DFT results

formula, system, method, remark, result
free-standing pristine monolayer 1T-PtSe2, in a periodic sheet of 48 atoms, HSE06-D3(BJ) on r²SCAN+rVV10 geometries, -, computed gap between the filled and empty levels at Γ 1.93 eV
one He atom on free-standing monolayer 1H-WS2 with one S vacancy in the upper face, in its physisorption well on the upper side, HSE06-D3(BJ) on r²SCAN+rVV10 geometries, -, computed Γ-point band gap (80-atom sheet supercell) 1.94 eV
one He atom on free-standing monolayer h-BN with a six-atom hole (one ring) whose 6 rim atoms each carry one H, saddle-point configuration for penetration, HSE06-D3(BJ) on r²SCAN+rVV10 geometries, -, computed Γ-point band gap (72-atom sheet supercell) 5.64 eV
one carbon atom on suspended monolayer 1H-WS2 with a single top-side sulfur vacancy, where it lands from below, HSE06-D3(BJ) on r²SCAN+rVV10 geometries, bonds of the sheet break open, computed Γ-point band gap (80-atom sheet supercell) 1.97 eV
single O2 molecule on freestanding monolayer h-BN with a pore formed by removing one N atom and its three neighbors and replacing the 6 edge atoms with O, saddle-point configuration for penetration, r²SCAN+rVV10, -, computed Γ-point band gap (68-atom sheet supercell) 3.25 eV
one B atom on free-standing monolayer h-BN with a single B vacancy, where the atom lands, r²SCAN+rVV10, -, computed Γ-point band gap (71-atom sheet supercell) 5.18 eV
single CO molecule on a pristine freestanding hexagonal SiO2 bilayer, saddle-point configuration for penetration, HSE06-D3(BJ) on r²SCAN+rVV10 geometries, -, computed Γ-point band gap (84-atom sheet supercell) 6.99 eV
one HF molecule on free-standing monolayer 1H-MoS2 with one Mo vacancy, bound by physisorption, HSE06-D3(BJ) on r²SCAN+rVV10 geometries, -, computed Γ-point band gap (80-atom sheet supercell) 0.89 eV
one H2 molecule on free-standing pristine monolayer InSe, saddle-point configuration for penetration, HSE06-D3(BJ) on r²SCAN+rVV10 geometries, -, computed Γ-point band gap (64-atom sheet supercell) 2.41 eV
one Ne atom on free-standing pristine monolayer 1H-MoSe2, at the transition state for passing through, HSE06-D3(BJ) on r²SCAN+rVV10 geometries, -, computed Γ-point band gap (81-atom sheet supercell) 1.31 eV
"one Ne atom on free-standing monolayer 1H-WS2 with two S vacancies, one in each face and as close as they can be", saddle-point configuration for penetration, HSE06-D3(BJ) on r²SCAN+rVV10 geometries, bonds of the sheet break open; new bonds form within the sheet, computed Γ-point band gap (79-atom sheet supercell) 0.82 eV
"He/1H-WSe2 (one He atom, pristine free-standing monolayer)", bound by physisorption, HSE06-D3(BJ) on r²SCAN+rVV10 geometries, -, computed Γ-point band gap (81-atom sheet supercell) 2.03 eV